Simulation summary

Calculations on SiCl(ads) on Ru(0001) (simulation cell of 1.02 nm² in the surface plane) with optB88-vdW//rev-vdW-DF2 yield a mean formation energy per adsorbate at 1.0 per nm², referenced to SiH4(g), HCl(g) and H2(g) of -2.55 eV, a mean formation energy per adsorbate at 3.9 per nm², referenced to SiH4(g), HCl(g) and H2(g) of -2.62 eV, a mean formation energy per adsorbate at 5.9 per nm², referenced to SiH4(g), HCl(g) and H2(g) of -2.61 eV, a mean formation energy per adsorbate at 7.9 per nm², referenced to SiH4(g), HCl(g) and H2(g) of -2.60 eV, a mean formation energy per adsorbate at 8.8 per nm², referenced to SiH4(g), HCl(g) and H2(g) of -2.47 eV and a mean formation energy per adsorbate at 9.8 per nm², referenced to SiH4(g), HCl(g) and H2(g) of -2.33 eV.
With optB88-vdW//rev-vdW-DF2, we obtain for the Si-terminated hexagonal MoSi2(10-11) surface with a layer of adsorbed O atoms (simulation cell of 1.07 nm² in the surface plane) (remark: not checked against measurements; lies above a mixture of thinner and denser layers in rev-vdW-DF2) a mean energy of formation per adsorbate from O2(g) at 3.7 per nm² of -3.62 eV and a mean energy of formation per adsorbate from O2(g) at 9.4 per nm² of -3.74 eV.
With r²SCAN+rVV10//rev-vdW-DF2, we obtain for CN on HfN(100) with mixed Hf/N termination (simulation cell of 1.03 nm² in the surface plane) (remark: not checked against measurements; the surface itself rearranges) a mean formation energy per adsorbate at 7.8 per nm², referenced to CH4(g), NH3(g) and H2(g) of 2.00 eV.
Calculations on an atomic nitrogen overlayer on the Si/Ti-terminated (131) surface of C54-phase TiSi2 (a < b < c setting) (simulation cell of 1.11 nm² in the surface plane) with optB88-vdW//rev-vdW-DF2 (remark: not checked against measurements) yield a mean energy of formation per adsorbate from N2(g) at 0.9 per nm² of -1.67 eV and a mean energy of formation per adsorbate from N2(g) at 3.6 per nm² of -1.48 eV.
Calculations on CN(ads) on Mo(321) (simulation cell of 1.11 nm² in the surface plane) with r²SCAN+rVV10//rev-vdW-DF2 yield a mean formation energy per adsorbate at 0.9 per nm², referenced to CH4(g), NH3(g) and H2(g) of 0.47 eV, a mean formation energy per adsorbate at 2.7 per nm², referenced to CH4(g), NH3(g) and H2(g) of 0.42 eV, a mean formation energy per adsorbate at 5.4 per nm², referenced to CH4(g), NH3(g) and H2(g) of 0.50 eV, a mean formation energy per adsorbate at 6.3 per nm², referenced to CH4(g), NH3(g) and H2(g) of 0.67 eV, a mean formation energy per adsorbate at 8.1 per nm², referenced to CH4(g), NH3(g) and H2(g) of 0.93 eV and a mean formation energy per adsorbate at 9.0 per nm², referenced to CH4(g), NH3(g) and H2(g) of 1.09 eV.
With optB88-vdW//rev-vdW-DF2, we obtain for CN on NiSi(111) with mixed Ni/Si termination (simulation cell of 1.16 nm² in the surface plane) (remark: not checked against measurements) a mean formation energy per adsorbate at 0.9 per nm², referenced to CH4(g), NH3(g) and H2(g) of 2.02 eV, a mean formation energy per adsorbate at 3.5 per nm², referenced to CH4(g), NH3(g) and H2(g) of 2.10 eV, a mean formation energy per adsorbate at 5.2 per nm², referenced to CH4(g), NH3(g) and H2(g) of 2.18 eV, a mean formation energy per adsorbate at 6.0 per nm², referenced to CH4(g), NH3(g) and H2(g) of 2.30 eV and a mean formation energy per adsorbate at 6.9 per nm², referenced to CH4(g), NH3(g) and H2(g) of 2.39 eV.
With r²SCAN+rVV10//rev-vdW-DF2, we obtain for an adlayer of NH on Sc/Si-terminated ScSi(010) (axes c < a < b) (1.16 nm² cell) (remark: not checked against measurements; the surface itself rearranges) an E_form per adsorbate (mean, 8.6 nm⁻², reference states NH3(g), H2(g)) of -0.63 eV and an E_form per adsorbate (mean, 10.3 nm⁻², reference states NH3(g), H2(g)) of -0.65 eV.
With r²SCAN+rVV10//rev-vdW-DF2, we obtain for CH3O(ads) on Ir(211) (simulation cell of 1.09 nm² in the surface plane) a mean formation energy per adsorbate at 0.9 per nm², referenced to CH4(g), H2O(g) and H2(g) of 0.21 eV, a mean formation energy per adsorbate at 1.8 per nm², referenced to CH4(g), H2O(g) and H2(g) of 0.24 eV, a mean formation energy per adsorbate at 3.7 per nm², referenced to CH4(g), H2O(g) and H2(g) of 0.41 eV, a mean formation energy per adsorbate at 5.5 per nm², referenced to CH4(g), H2O(g) and H2(g) of 0.59 eV, a mean formation energy per adsorbate at 7.3 per nm², referenced to CH4(g), H2O(g) and H2(g) of 0.75 eV and a mean formation energy per adsorbate at 8.2 per nm², referenced to CH4(g), H2O(g) and H2(g) of 0.79 eV.
Calculations on Rh(211) with an adlayer of H atoms (simulation cell of 1.07 nm² in the surface plane) with r²SCAN+rVV10//rev-vdW-DF2 (remark: the slab's lower magnetic state isn't used) yield a mean energy of formation per adsorbate from H2(g) at 20.6 per nm² of -0.52 eV, a mean energy of formation per adsorbate from H2(g) at 22.5 per nm² of -0.48 eV and a mean energy of formation per adsorbate from H2(g) at 23.4 per nm² of -0.47 eV.
Calculations on an adlayer of atomic N on Si-terminated HfSi(210) (axes b < c < a) (1.07 nm² cell) with r²SCAN+rVV10//rev-vdW-DF2 (remark: not checked against measurements; the surface itself rearranges; at best metastable in rev-vdW-DF2; lies above a mixture of thinner and denser layers in rev-vdW-DF2) yield a mean energy of formation per adsorbate from N2(g) at 12.2 per nm² of -1.18 eV and a mean energy of formation per adsorbate from N2(g) at 13.1 per nm² of -1.21 eV.
With RPBE//rev-vdW-DF2, we obtain for Cp/CoAl(110) (Al/Co-terminated) (simulation cell of 0.91 nm² in the surface plane) (remark: not checked against measurements; at best metastable in rev-vdW-DF2; a forced packing, past saturation) an E_form per adsorbate (mean, 5.5 nm⁻², reference states CH4(g), H2(g)) of 7.93 eV.
With RPBE//rev-vdW-DF2, we obtain for (CH3)3CN adlayer/ε-TaN(10-11) (N-terminated) (simulation cell of 1.96 nm² in the surface plane) (remark: not checked against measurements; a forced packing, past saturation) a mean formation energy per adsorbate at 4.1 per nm², referenced to CH4(g), NH3(g) and H2(g) of 3.75 eV.
With rev-vdW-DF2, we obtain for an adsorbed layer of OH on Si-terminated Mo5Si3(110) (simulation cell of 1.01 nm² in the surface plane) (remark: not checked against measurements; the surface itself rearranges) an E_form per adsorbate (mean, 19.9 nm⁻², reference states H2O(g), H2(g)) of -0.48 eV.
With rev-vdW-DF2, we obtain for NH2 on CoSi2(110) with mixed Co/Si termination (simulation cell of 1.21 nm² in the surface plane) (remark: not checked against measurements; the surface itself rearranges; at best metastable in rev-vdW-DF2) an E_form per adsorbate (mean, 14.0 nm⁻², reference states NH3(g), H2(g)) of -0.19 eV.
Calculations on an adlayer of atomic O on Si-terminated NbSi2(10-12) (1.53 nm² cell) with rev-vdW-DF2 (remark: not checked against measurements; the surface itself rearranges; may be far too high, as forms that rebuild the surface were set aside) yield a mean energy of formation per adsorbate from O2(g) at 18.2 per nm² of -3.65 eV and a mean energy of formation per adsorbate from O2(g) at 20.9 per nm² of -3.58 eV.
With optB88-vdW//rev-vdW-DF2, we obtain for SiH-covered Si-terminated tetragonal WSi2(112) (simulation cell of 1.24 nm² in the surface plane) (remark: not checked against measurements; the surface itself rearranges; lies above a mixture of thinner and denser layers in rev-vdW-DF2; may be far too high, as forms that rebuild the surface were set aside) an E_form per adsorbate (mean, 7.2 nm⁻², reference states SiH4(g), H2(g)) of -0.17 eV.
With optB88-vdW//rev-vdW-DF2, we obtain for atomic H adsorbed on Si-terminated RhSi(011) (MnP structure type, axes b < a < c) (simulation cell of 1.58 nm² in the surface plane) (remark: not checked against measurements) a mean energy of formation per adsorbate from H2(g) at 0.6 per nm² of -0.31 eV, a mean energy of formation per adsorbate from H2(g) at 7.6 per nm² of -0.30 eV, a mean energy of formation per adsorbate from H2(g) at 10.1 per nm² of -0.31 eV, a mean energy of formation per adsorbate from H2(g) at 12.6 per nm² of -0.21 eV, a mean energy of formation per adsorbate from H2(g) at 15.2 per nm² of -0.14 eV and a mean energy of formation per adsorbate from H2(g) at 17.7 per nm² of -0.11 eV.
Calculations on CH3C on TiN(100) with mixed N/Ti termination (simulation cell of 1.07 nm² in the surface plane) with optB88-vdW//rev-vdW-DF2 (remark: not checked against measurements) yield an E_form per adsorbate (mean, 7.5 nm⁻², reference states CH4(g), H2(g)) of 3.05 eV, an E_form per adsorbate (mean, 8.4 nm⁻², reference states CH4(g), H2(g)) of 3.16 eV, an E_form per adsorbate (mean, 9.3 nm⁻², reference states CH4(g), H2(g)) of 3.29 eV and an E_form per adsorbate (mean, 11.2 nm⁻², reference states CH4(g), H2(g)) of 3.53 eV.
Calculations on CH3O(ads) on Co(0001) (simulation cell of 0.85 nm² in the surface plane) with optB88-vdW//rev-vdW-DF2 (remark: not checked against measurements; a forced packing, past saturation) yield a mean formation energy per adsorbate at 11.8 per nm², referenced to CH4(g), H2O(g) and H2(g) of 1.14 eV.
Calculations on CH adsorbed on PtSi(011) with Si termination (axes b < a < c) (simulation cell of 1.58 nm² in the surface plane) with rev-vdW-DF2 (remark: not checked against measurements; the surface itself rearranges; lies above a mixture of thinner and denser layers in rev-vdW-DF2) yield an E_form per adsorbate (mean, 2.5 nm⁻², reference states CH4(g), H2(g)) of 1.88 eV, an E_form per adsorbate (mean, 5.1 nm⁻², reference states CH4(g), H2(g)) of 1.88 eV and an E_form per adsorbate (mean, 8.9 nm⁻², reference states CH4(g), H2(g)) of 1.95 eV.
With optB88-vdW//rev-vdW-DF2, we obtain for H adlayer on γ-TiAl (110), Al termination (simulation cell of 1.37 nm² in the surface plane) (remark: not checked against measurements) a mean energy of formation per adsorbate from H2(g) at 13.1 per nm² of -0.33 eV, a mean energy of formation per adsorbate from H2(g) at 17.5 per nm² of -0.27 eV, a mean energy of formation per adsorbate from H2(g) at 21.9 per nm² of -0.22 eV and a mean energy of formation per adsorbate from H2(g) at 23.4 per nm² of -0.21 eV.
Calculations on an atomic C adlayer on the Si-terminated ZrSi2(021) surface (c < a < b) (simulation cell of 0.92 nm² in the surface plane) with optB88-vdW//rev-vdW-DF2 (remark: not checked against measurements; the surface itself rearranges; lies above a mixture of thinner and denser layers in rev-vdW-DF2) yield an E_form per adsorbate (mean, 6.6 nm⁻², reference states CH4(g), H2(g)) of 1.84 eV.
Calculations on H adlayer on the Al-terminated Al3Ti(110) surface (simulation cell of 1.4 nm² in the surface plane) with RPBE//rev-vdW-DF2 (remark: not checked against measurements; the surface itself rearranges) yield a mean energy of formation per adsorbate from H2(g) at 23.6 per nm² of 0.07 eV.
With RPBE//rev-vdW-DF2, we obtain for an adlayer of NiCp on Ni-terminated δ-Ni2Si(100) (axes b < a < c) (simulation cell of 1.05 nm² in the surface plane) (remark: not checked against measurements) an average formation energy per adsorbate at a coverage of 1.0 nm⁻², relative to bulk Ni and gas-phase CH4 and H2 of 5.76 eV, an average formation energy per adsorbate at a coverage of 1.9 nm⁻², relative to bulk Ni and gas-phase CH4 and H2 of 5.84 eV and an average formation energy per adsorbate at a coverage of 3.8 nm⁻², relative to bulk Ni and gas-phase CH4 and H2 of 6.78 eV.